Simulation summary

formula; space group; theory; result
CaMg4S5; C2/m; r2SCAN; "root-mean-square displacement of sulfur atoms along a at 298 K 0.082 Å; root-mean-square displacement of sulfur atoms along b at 298 K 0.084 Å; root-mean-square displacement of sulfur along the c axis at 298 K 0.083 Å"
SrAl2S4; Cccm, orthorhombic; r2SCAN; "root-mean-square displacement of sulfur atoms along a at 298 K 0.092 Å; root-mean-square displacement of sulfur atoms along b at 298 K 0.107 Å; root-mean-square displacement of sulfur along the c axis at 298 K 0.106 Å"
LiH3As2O7; C2/m; r2SCAN; "root-mean-square displacement of lithium atoms along a at 298 K 0.136 Å; root-mean-square displacement of lithium atoms along b at 298 K 0.135 Å; root-mean-square displacement of lithium along the c axis at 298 K 0.120 Å; root-mean-square displacement of hydrogen atoms along a at 298 K 0.167 Å; root-mean-square displacement of hydrogen atoms along b at 298 K 0.164 Å; root-mean-square displacement of hydrogen along the c axis at 298 K 0.155 Å"
BaZnPF; P4/nmm, tetragonal; r2SCAN; "root-mean-square displacement of fluorine along the c axis at 298 K 0.112 Å; u_rms of F perpendicular to c at 298 K 0.104 Å"
KHoW2O8; C2/c; r2SCAN; "root-mean-square displacement of potassium atoms along a at 298 K 0.126 Å; root-mean-square displacement of potassium atoms along b at 298 K 0.117 Å; root-mean-square displacement of potassium along the c axis at 298 K 0.127 Å; root-mean-square displacement of holmium atoms along a at 298 K 0.081 Å; root-mean-square displacement of holmium atoms along b at 298 K 0.063 Å; root-mean-square displacement of holmium along the c axis at 298 K 0.068 Å"
K2FeF5; Pnma; r²SCAN+U; "root-mean-square displacement of fluorine atoms along a at 298 K 0.156 Å; root-mean-square displacement of fluorine atoms along b at 298 K 0.143 Å; root-mean-square displacement of fluorine along the c axis at 298 K 0.142 Å"
FeCo2B; Pnma; r2SCAN; "root-mean-square displacement of boron atoms along a at 298 K 0.067 Å; root-mean-square displacement of boron atoms along b at 298 K 0.076 Å; root-mean-square displacement of boron along the c axis at 298 K 0.081 Å"
ThTa2O7; C2/m, monoclinic; r2SCAN; "root-mean-square displacement of thorium atoms along a at 298 K 0.078 Å; root-mean-square displacement of thorium atoms along b at 298 K 0.059 Å; root-mean-square displacement of thorium along the c axis at 298 K 0.062 Å; root-mean-square displacement of tantalum atoms along a at 298 K 0.060 Å; root-mean-square displacement of tantalum atoms along b at 298 K 0.057 Å; root-mean-square displacement of tantalum along the c axis at 298 K 0.055 Å"
KH3Cl4; R-3c, rhombohedral; r2SCAN; "root-mean-square displacement of potassium along the c axis at 298 K 0.199 Å; u_rms of K perpendicular to c at 298 K 0.233 Å; root-mean-square displacement of hydrogen along the c axis at 298 K 0.255 Å; u_rms of H perpendicular to c at 298 K 0.246 Å; root-mean-square displacement of chlorine along the c axis at 298 K 0.290 Å; u_rms of Cl perpendicular to c at 298 K 0.207 Å"
La2O2S; P63/mmc; r2SCAN; "root-mean-square displacement of lanthanum along the c axis at 298 K 0.069 Å; u_rms of La perpendicular to c at 298 K 0.071 Å; root-mean-square displacement of oxygen along the c axis at 298 K 0.083 Å; u_rms of O perpendicular to c at 298 K 0.087 Å; root-mean-square displacement of sulfur along the c axis at 298 K 0.081 Å; u_rms of S perpendicular to c at 298 K 0.087 Å"
FeSn(BO3)2; P-1, triclinic; r²SCAN+U; "root-mean-square displacement of boron atoms along a at 298 K 0.065 Å; root-mean-square displacement of boron atoms along b at 298 K 0.065 Å; root-mean-square displacement of boron along the c axis at 298 K 0.074 Å; root-mean-square displacement of oxygen atoms along a at 298 K 0.070 Å; root-mean-square displacement of oxygen atoms along b at 298 K 0.070 Å; root-mean-square displacement of oxygen along the c axis at 298 K 0.083 Å"
Na2SeO4; Fddd, orthorhombic; r2SCAN; "root-mean-square displacement of oxygen atoms along a at 298 K 0.133 Å; root-mean-square displacement of oxygen atoms along b at 298 K 0.135 Å; root-mean-square displacement of oxygen along the c axis at 298 K 0.126 Å"
Sr4Zr4O11; P1, triclinic; r2SCAN; "root-mean-square displacement of strontium atoms along a at 298 K 0.087 Å; root-mean-square displacement of strontium atoms along b at 298 K 0.097 Å; root-mean-square displacement of strontium along the c axis at 298 K 0.091 Å; root-mean-square displacement of zirconium atoms along a at 298 K 0.062 Å; root-mean-square displacement of zirconium atoms along b at 298 K 0.063 Å; root-mean-square displacement of zirconium along the c axis at 298 K 0.060 Å"
CaZnO2; Pnma, orthorhombic; r2SCAN; "root-mean-square displacement of oxygen atoms along a at 298 K 0.090 Å; root-mean-square displacement of oxygen atoms along b at 298 K 0.079 Å; root-mean-square displacement of oxygen along the c axis at 298 K 0.079 Å"
FePtSbO6; P-31c, trigonal; r²SCAN+U; "root-mean-square displacement of oxygen along the c axis at 298 K 0.072 Å; u_rms of O perpendicular to c at 298 K 0.067 Å"
SrMgP2O7; P21/c, monoclinic; r2SCAN; "root-mean-square displacement of phosphorus atoms along a at 298 K 0.072 Å; root-mean-square displacement of phosphorus atoms along b at 298 K 0.070 Å; root-mean-square displacement of phosphorus along the c axis at 298 K 0.071 Å; root-mean-square displacement of oxygen atoms along a at 298 K 0.099 Å; root-mean-square displacement of oxygen atoms along b at 298 K 0.092 Å; root-mean-square displacement of oxygen along the c axis at 298 K 0.096 Å"
SrTa2O6; C2/m; r2SCAN; "root-mean-square displacement of oxygen atoms along a at 298 K 0.091 Å; root-mean-square displacement of oxygen atoms along b at 298 K 0.092 Å; root-mean-square displacement of oxygen along the c axis at 298 K 0.093 Å"
Fe2Ge3O8; C2/m, monoclinic; r²SCAN+U; "root-mean-square displacement of iron atoms along a at 298 K 0.069 Å; root-mean-square displacement of iron atoms along b at 298 K 0.071 Å; root-mean-square displacement of iron along the c axis at 298 K 0.081 Å; root-mean-square displacement of germanium atoms along a at 298 K 0.069 Å; root-mean-square displacement of germanium atoms along b at 298 K 0.057 Å; root-mean-square displacement of germanium along the c axis at 298 K 0.055 Å"
Cu2MgSnSe4; P-42m, tetragonal; r2SCAN; "root-mean-square displacement of copper along the c axis at 298 K 0.146 Å; u_rms of Cu perpendicular to c at 298 K 0.137 Å; root-mean-square displacement of magnesium along the c axis at 298 K 0.124 Å; u_rms of Mg perpendicular to c at 298 K 0.118 Å; root-mean-square displacement of tin along the c axis at 298 K 0.100 Å; u_rms of Sn perpendicular to c at 298 K 0.102 Å"
CuHg2GaSe4; I-42m; r²SCAN+rVV10; "root-mean-square displacement of selenium along the c axis at 298 K 0.117 Å; u_rms of Se perpendicular to c at 298 K 0.122 Å"
Ba6TeSe3S2; C2/m, monoclinic; r²SCAN+rVV10; "root-mean-square displacement of selenium atoms along a at 298 K 0.108 Å; root-mean-square displacement of selenium atoms along b at 298 K 0.107 Å; root-mean-square displacement of selenium along the c axis at 298 K 0.107 Å; root-mean-square displacement of sulfur atoms along a at 298 K 0.110 Å; root-mean-square displacement of sulfur atoms along b at 298 K 0.111 Å; root-mean-square displacement of sulfur along the c axis at 298 K 0.112 Å"
Ti4C3N; R-3m, rhombohedral; r2SCAN; "root-mean-square displacement of titanium along the c axis at 298 K 0.050 Å; u_rms of Ti perpendicular to c at 298 K 0.052 Å; root-mean-square displacement of carbon along the c axis at 298 K 0.056 Å; u_rms of C perpendicular to c at 298 K 0.056 Å; root-mean-square displacement of nitrogen along the c axis at 298 K 0.057 Å; u_rms of N perpendicular to c at 298 K 0.059 Å"
BaZnOTe; P63mc, hexagonal; r²SCAN+rVV10; "root-mean-square displacement of tellurium along the c axis at 298 K 0.114 Å; u_rms of Te perpendicular to c at 298 K 0.109 Å"
C2H6MgO6; P21/c, monoclinic; r²SCAN+rVV10; "root-mean-square displacement of magnesium atoms along a at 298 K 0.108 Å; root-mean-square displacement of magnesium atoms along b at 298 K 0.115 Å; root-mean-square displacement of magnesium along the c axis at 298 K 0.109 Å; root-mean-square displacement of hydrogen atoms along a at 298 K 0.182 Å; root-mean-square displacement of hydrogen atoms along b at 298 K 0.213 Å; root-mean-square displacement of hydrogen along the c axis at 298 K 0.213 Å"
CuHg2InS4; Pmn21, orthorhombic; r2SCAN; "root-mean-square displacement of indium atoms along a at 298 K 0.118 Å; root-mean-square displacement of indium atoms along b at 298 K 0.115 Å; root-mean-square displacement of indium along the c axis at 298 K 0.114 Å; root-mean-square displacement of sulfur atoms along a at 298 K 0.118 Å; root-mean-square displacement of sulfur atoms along b at 298 K 0.116 Å; root-mean-square displacement of sulfur along the c axis at 298 K 0.115 Å"
MnGeO4; Cmmm, orthorhombic; r²SCAN+U; "root-mean-square displacement of oxygen atoms along a at 298 K 0.068 Å; root-mean-square displacement of oxygen atoms along b at 298 K 0.066 Å; root-mean-square displacement of oxygen along the c axis at 298 K 0.055 Å"
SrB2O4; Pbcn, orthorhombic; r2SCAN; "root-mean-square displacement of oxygen atoms along a at 298 K 0.081 Å; root-mean-square displacement of oxygen atoms along b at 298 K 0.080 Å; root-mean-square displacement of oxygen along the c axis at 298 K 0.152 Å"
alpha-BiBr; C2/m; r²SCAN+rVV10; "root-mean-square displacement of bismuth atoms along a at 298 K 0.152 Å; root-mean-square displacement of bismuth atoms along b at 298 K 0.122 Å; root-mean-square displacement of bismuth along the c axis at 298 K 0.140 Å; root-mean-square displacement of bromine atoms along a at 298 K 0.141 Å; root-mean-square displacement of bromine atoms along b at 298 K 0.130 Å; root-mean-square displacement of bromine along the c axis at 298 K 0.187 Å"
Rb3MnO3; P21/c, monoclinic; r²SCAN+U; "root-mean-square displacement of rubidium atoms along a at 298 K 0.132 Å; root-mean-square displacement of rubidium atoms along b at 298 K 0.134 Å; root-mean-square displacement of rubidium along the c axis at 298 K 0.130 Å; root-mean-square displacement of manganese atoms along a at 298 K 0.101 Å; root-mean-square displacement of manganese atoms along b at 298 K 0.096 Å; root-mean-square displacement of manganese along the c axis at 298 K 0.099 Å"
Na2PtO3; Fddd, orthorhombic; r2SCAN; "root-mean-square displacement of oxygen atoms along a at 298 K 0.074 Å; root-mean-square displacement of oxygen atoms along b at 298 K 0.072 Å; root-mean-square displacement of oxygen along the c axis at 298 K 0.072 Å"
Rb3FeS3; P21/c, monoclinic; r²SCAN+rVV10; "root-mean-square displacement of sulfur atoms along a at 298 K 0.147 Å; root-mean-square displacement of sulfur atoms along b at 298 K 0.156 Å; root-mean-square displacement of sulfur along the c axis at 298 K 0.145 Å"
K2Pu2O7; C2/c, monoclinic; r2SCAN; "root-mean-square displacement of potassium atoms along a at 298 K 0.135 Å; root-mean-square displacement of potassium atoms along b at 298 K 0.155 Å; root-mean-square displacement of potassium along the c axis at 298 K 0.122 Å; root-mean-square displacement of plutonium atoms along a at 298 K 0.071 Å; root-mean-square displacement of plutonium atoms along b at 298 K 0.078 Å; root-mean-square displacement of plutonium along the c axis at 298 K 0.067 Å"